Simulation summary

Formula; Symmetry; System; Method; Remark; Substitutional energy [eV]
WNbSe₂Te₂; P3m1, No. 156; Bi_Nb defect, sublattice concentration 1/4; r2SCAN+rVV10; doubtful: it includes the strain energy of another functional's geometry; 3.54